Calculated properties

Crystal	Space group	Case	Functional	Remark	Result
amorphous multicomponent oxide with In, Ga and Zn cations in a mole ratio of 2:1:1	-	Zn atom (bonded to 4 O; 3.47 Å from the defect) at an O vacancy holding one H (charge +1; as H on metal; the missing O was bonded to 3 In and 1 Zn; nearest metals In at 1.9 Å, In at 2.2 Å, In at 2.3 Å, Ga at 3.5 Å and Zn at 3.5 Å)	r2SCAN	not checked against measurements; a learned potential made the glass; includes a lasting rearrangement of the glass; without the cell's charged background, about 0.2 eV higher per unit of positive charge; with the core hole its sign may differ	Zn 1s binding energy shift without final-state effects, relative to the Zn average in the defect-free film 0.19 eV; initial-state Zn 1s core-level shift (CLS) from the same atom's binding energy in the pristine structure 0.29 eV
the gas-phase reaction Hf(CH3)2Cp2 + cyclo[OSiH2OSiH2] → Hf(OSiH2OSiH2CH3)(CH3)Cp2	-	second reactant: a molecular model of a siloxane ring of two Si; surface modeled: silica	PW6B95-D3(BJ)//ωB97X-D3(BJ)	not checked against measurements	activation enthalpy at 298 K relative to the separated reactants on the singlet surface -8.5 kJ/mol
amorphous multicomponent oxide with In, Ga and Zn cations in a mole ratio of 2:1:3	-	In atom (bonded to 5 O and 1 H; to 6 O without the defect; 1.95 Å from the defect) at an O vacancy holding one H (charge +1; as H on metal; the missing O was bonded to 2 In and 1 Zn; nearest metals Zn at 1.8 Å, In at 2.0 Å, In at 2.3 Å, In at 3.3 Å and Zn at 3.5 Å)	r2SCAN	such values missed their lab check, which had only other elements; a learned potential made the glass	¹¹⁵In C_Q 228 MHz; electric-field-gradient (EFG) asymmetry η 0.36
one Ru atom on suspended single-layer h-BN with a 21.8° tilt GB made of 5-7 rings, B-B bonded	-	saddle-point geometry for through-sheet diffusion	r²SCAN+rVV10	-	deformation energy of the sheet 6.53 eV
anatase TiO2	I4_1/amd	point defect Cu_Ti, charge +2, spin 5/2, about Cs symmetry, nucleus: O with 3 Ti at 1.91 to 2.01 Å, 3.78 Å from the atom with the most spin, mean of 2 alike	PBEsol on HSE06 geometries	a lower, rearranged state exists	isotropic ¹⁷O HFCC -1.48 MHz; b(¹⁷O) in A∥ = a + 2b -2.19 MHz; quadrupolar coupling constant χ of oxygen-17 -1.12 MHz; net unpaired spin inside the atomic Voronoi polyhedron 0.070 electrons
amorphous InGaZnO4	-	O atom (bonded to 1 Ga and 2 Zn; 3.30 Å from the defect) at interstitial H (charge -1; as a hydroxyl; nearest metals Ga at 2.6 Å, Zn at 2.6 Å, Zn at 2.7 Å, In at 3.0 Å and Ga at 3.2 Å)	r2SCAN	not checked against measurements; a learned potential made the glass; it may ionize in a larger cell; metals trap two of the electrons, and in HSE06 such forms are almost never as stable as charge +1; includes a lasting rearrangement of the glass; without the cell's charged background, about 0.2 eV higher per unit of positive charge; with the core hole its sign may differ	O 1s binding energy shift without final-state effects, relative to the O average in the defect-free film -0.23 eV; initial-state O 1s core-level shift (CLS) from the same atom's binding energy in the pristine structure -0.18 eV
gaseous CoCp(OH2)	-	name: aqua(cyclopentadienyl)cobalt	ωB97X-D3(BJ)	-	shortest Co–C bond length (central atom to ligand) 2.118 angstrom; max. central atom-ligand distance d(Co-C) 2.167 angstrom; distance between Co and O 2.076 angstrom; Cp(centroid)–Co–O 157 °
HfO2 in the tetragonal P42/nmc structure with Mn replacing 9.38% of the cations, charge-balanced by vacancies on 4.69% of the O sites	-	zero external stress, random alloy modelled by one Hf29Mn3O61 SQS	LDA	not checked against measurements; the tetragonal cell is distorted, and is tetragonal only on average	mean optical dielectric constant 5.25
isolated S⁰–Cr⁰ atom pair	-	different orbitals for different spins, lowest state found	scalar-relativistic r²SCAN	-	N_α − N_β at R = 1.8 Å 4
α-Al2O3(0001) hydroxylated to 15.3 bridge-bonded OH per nm²	-	ordered monolayer of the silanetriol C11H26O3Si (O-H* + R-Si(OH)3 → O-Si(OH)2R* + H2O, R = undecyl), packing density 3.41 molecules/nm², 2 per supercell	r²SCAN+rVV10 on rev-vdW-DF2 geometries	not checked against measurements; the silanes aren't cross-linked	ΔE_rxn per molecule (vs uncoated surface + gas, negative if favourable) -1.25 eV
the aqueous conversion of [Cu(C2H8N2)2(H2O)2]²⁺ (octahedral, doublet, ligand bound by 4 amine N) to [Cu(C2H8N2)2(H2O)]²⁺ (square pyramidal, doublet, ligand bound by 4 amine N)	-	balanced by liquid water; ligand, in any protonation state: ethylenediamine	r²SCAN-D4/SMD//B3LYP-D4 with no outer waters	not checked against measurements	standard Gibbs free energy change at 25 °C -4.6 kJ/mol
amorphous porous organosilicate (SiCOH) with a 2:3 molar ratio of methyl groups to silicon (Si27C18O45H54 structural model)	-	reaction Si-CH3 + HCl → Si-Cl + CH4 of one molecule with one Si-CH3 bond, typical-bond average, N = 3	r²SCAN+rVV10	barely checked against measurements; the glass is a bond-switching model; probably about 0.2 eV too low, to judge by coupled cluster on molecules	barrier height ΔE‡ relative to the infinitely separated molecule and glass 1.64 eV; E_act with respect to the molecule's most favorable state next to the bond 2.01 eV
the gas-phase reaction TiCl3(OiPr) → TiCl3 + OiPr	-	-	ωB97M(2)//PBE0-D3(BJ)	not checked against measurements	enthalpy of bond dissociation at 298 K 417.3 kJ/mol
(Ca, Si)-codoped w-AlN with Ca on 8.33% and Si on 8.33% of cation sites	-	(0001) film, -1% biaxial strain, one Al40Ca4Si4N48 SQS	PBEsol	not checked against measurements	lattice parameter a 3.117 angstrom; c-axis lattice constant 5.075 angstrom
gas-phase electron-impact ion-pair formation InCl2(NC4H8) + e⁻ → InCl(NC4H8)⁺ (weakly bound complex) + Cl⁻ + e⁻	-	ligand: pyrrolidino	ωB97M-V//ωB97X-D3(BJ)	not checked against measurements	0 K thermochemical limit for the reaction 4.97 eV
Lu-doped wurtzite AlN with Lu on 16.7% of cation sites	-	(0001) film, -1% biaxial strain, one Al40Lu8N48 SQS	r²SCAN+rVV10	not checked against measurements	lattice parameter a 3.175 angstrom; c-axis lattice constant 5.088 angstrom
reaction Ru(acac)* → Ru(CH3C(O)CHC(CH2)O)* + H* on Ru(10-15)	-	acac: acetylacetonate	r²SCAN+rVV10//rev-vdW-DF2	the same calculation in rev-vdW-DF2 missed its lab check	activation barrier relative to the adsorbed reactant 0.30 eV
subsurface F_i in TiSi2(111) (C54 phase, Si termination)	-	axes a < b < c, 1.5 F atoms/nm², most stable site 2.15 to 4.3 Å deep	r²SCAN+rVV10 on rescaled rev-vdW-DF2 geometries	the same calculation in rev-vdW-DF2 missed its lab check on pure metals; the clean surface is partly reconstructed; a host atom moved far off its site	energy change on inserting one F atom into the solid from gaseous HF with evolution of ½ H2 gas (negative if energy is released) 1.77 eV; energy relative to adsorbed F 3.02 eV
bare Ru(0001) versus AlN(0001), with NH2 on three in four of the top Al atoms and NH3 on the rest	-	initial uptake of bis(ethylcyclopentadienyl)ruthenium after the inhibitor 3-hexyne (100 Pa; a layer with a one-molecule gap in each cell wherever it stays), precursor at 10 Pa	transition-state theory on optB88-vdW//r²SCAN+rVV10 (no better than guessing on published processes)	r2SCAN+rVV10 missed its lab check on sticking probabilities; first steps on ideal surfaces, not a film's selectivity; this approach missed its lab check on selectivity; uptake on AlN may be too low; uptake on Ru(0001) is rough	log10(R_Ru(0001)/R_AlN) for uptake at 150 °C 26.9; log10(R_Ru(0001)/R_AlN) for uptake at 250 °C 21.5; log10(R_Ru(0001)/R_AlN) for uptake at 350 °C 17.9
aluminum (110) surface, bare before adsorption, with 6.7 × 10¹⁴ H atoms/cm² adsorbed	-	reaction H(g) → H(surface), surface unit cell of 0.90 nm²	r²SCAN+rVV10	this method missed its lab check; a rebuilt layer, which a real surface needn't reach	mean reaction energy between zero coverage and this coverage -2.37 eV
reaction RhI3(g) + e⁻ → RhI2⁺(g, rearranged) + I⁻(g) + e⁻	-	-	ωB97M-V//ωB97X-D3(BJ)	not checked against measurements; unsure, as CCSD(T) disagrees; a ground state's spin is unsure	0 K thermochemical limit for the reaction 7.07 eV
one Ca atom on free-standing graphene with a divacancy whose 4 rim atoms each carry one H	-	where it lands	r²SCAN+rVV10	-	net atomic charge of Ca from Bader analysis 1.35 e; atomic moment of calcium by Hirshfeld analysis 0.00 μB; net spin moment 0 μB; shortest calcium–carbon distance 2.36 angstrom
a 2-atom Ta cluster on bare monoclinic HfO2(-111)	-	lowest form found, unreacted with the surface	r²SCAN+rVV10	this method missed its lab check; rests on an intact structure that is metastable against reacting with the surface	energy released per atom when isolated adatoms aggregate into the cluster (positive if exothermic) 1.26 eV; E_detach (one atom to an isolated adatom) 2.52 eV; ΔE per atom relative to bulk metal 3.48 eV; per-atom atomisation energy of the adsorbed cluster into gas-phase atoms, leaving the clean slab 4.83 eV
gas-phase dissociative ionization e⁻ + W(vinyl)Cl5 → WCl5 + C2H3⁺ + 2 e⁻	-	-	ωB97M-V//ωB97X-D3(BJ)	not checked against measurements; far from the other functionals	0 K thermochemical limit for the reaction 9.68 eV
the reaction CH3CH(CH3)NC(CH3)(O)NCH(CH3)CH3* + O* → CH3CH(CH3)NC(CH3)(O)NC(CH3)CH3* + OH* on Co(0001)	-	-	r²SCAN+rVV10//rev-vdW-DF2	the same calculation in rev-vdW-DF2 missed its lab check; its magnetic state may differ from rev-vdW-DF2's	ΔE‡ from the separately adsorbed reactants 1.43 eV
amorphous In-Ga-O with In:Ga = 1:1	-	Ga atom (neighbours O at 1.81, 1.87, 1.99 and 2.08 Å; H at 1.59 Å; nearest metal Ga at 3.04 Å; 1.58 Å from the defect) at an O vacancy holding one H (charge -1; as H on metal; the missing O was bonded to 3 In and 1 Ga; nearest metals Ga at 1.7 Å, In at 1.8 Å, In at 2.5 Å, Ga at 3.6 Å and Ga at 3.7 Å)	LAK ΔSCF on r²SCAN geometries	not checked against measurements; a learned potential made the glass; metals trap two of the electrons, and in HSE06 such forms are almost never as stable as charge +1; without the cell's charged background, about 0.2 eV higher per unit of positive charge	Ga 2p chemical shift in binding energy, referenced to the average of all Ga sites in the defect-free film -0.16 eV
reaction 3 Al(CH3CH(CH2)CH3)3(g) + Ti(N(CH3)2)3Cp(g) → Al3Ti(s) + 9 CH3C(CH2)CH3(g) + 3 CH3NCH2(g) + 5/2 C2H4(g) + 7/2 H2(g)	-	-	ωB97M(2) with measured sublimation enthalpies and rev-vdW-DF2's formation energy of the solid	the same calculation in ωB97M-V missed its lab check	Δ_rH(298 K) 9.95 eV
aqueous-phase [Hg(NH3)4]2+	-	tetrahedral configuration, multiplicity 1	B3LYP-D4/C-PCM with no outer waters	-	shortest bond length from Hg to ammonia 2.302 Å; longest bond length from Hg to ammonia 2.307 Å
vapor-phase conversion of YCl3 and Al(CH3)3 into Y(CH3)Cl2 and Al(CH3)2Cl by exchange of ligands	-	-	ωB97M-V//ωB97X-D3(BJ)	not checked against measurements	298 K reaction enthalpy 63.1 kJ/mol; reaction free energy ΔG at 100 °C and 1 bar 51.9 kJ/mol; reaction free energy ΔG at 200 °C and 1 bar 48.7 kJ/mol; reaction free energy ΔG at 300 °C and 1 bar 45.5 kJ/mol; reaction free energy ΔG at 400 °C and 1 bar 42.3 kJ/mol
one N atom replacing O in a Mo(110)/m-HfO2(010)/Mo(110) heterostructure enriched in O by 5.6 atoms/nm²	-	in monoclinic HfO2, 4.5 Å from the outermost electrode layer at interface 1, site with 3 Hf nearest neighbours, areal density 9.4×10¹³ cm⁻²	HSE06	one site in one model; only its sign was checked against measurements	shift in electron barrier height (positive if the EWF increases) 0.36 eV
amorphous In-Ga-O with In:Ga = 2:1	-	O atom (bonded to 3 In and 1 Ga; 3.94 Å from the defect) at an O vacancy holding one H (charge -1; as H on metal; the missing O was bonded to 2 In and 1 Ga; nearest metals In at 1.4 Å, In at 1.9 Å, Ga at 2.2 Å, In at 3.4 Å and In at 3.4 Å)	r2SCAN	not checked against measurements; a learned potential made the glass; metals trap two of the electrons, and in HSE06 such forms are almost never as stable as charge +1; without the cell's charged background, about 0.2 eV higher per unit of positive charge; with the core hole its sign may differ	O 1s binding energy shift without final-state effects, relative to the O average in the defect-free film 0.41 eV; initial-state O 1s core-level shift (CLS) from the same atom's binding energy in the pristine structure -0.04 eV
the asymmetric 54.0° grain boundary (-2 -11 8)/(-4 -1 2) (Σ63) in bcc Mo	-	-	r2SCAN	-	V_exc per unit area 0.21 angstrom; shortest Mo-Mo contact 2.42 angstrom